Simulation summary

tetragonal RuCoPd2Si8 in P4mm, No. 99, +3% biaxial strain in (001), no Poisson relaxation | WC | calculated VBM–CBM gap 0.00 eV
zincblende CdTe, -3% biaxial strain in (001), no Poisson relaxation | DFT-PBEsol | lowest ω_opt(Γ) (< 0 if imaginary) 156.8 cm-1
tetragonal Li2FeCoO4 in I-4m2, No. 119 | PET-OMat-S (machine-learned potential) | energy relative to the C2/m phase 43.95 meV atom⁻¹
monoclinic W3ZrSi5 in Cm, No. 8 | DFT-r2SCAN | theoretical density 9.649 g cm⁻³ | average nearest-neighbor distance 2.566 angstrom | cell length a 9.005 angstrom | b 3.313 angstrom | unit cell dimension c 9.384 angstrom | angle between the a and c axes of the conventional cell 105.7 degrees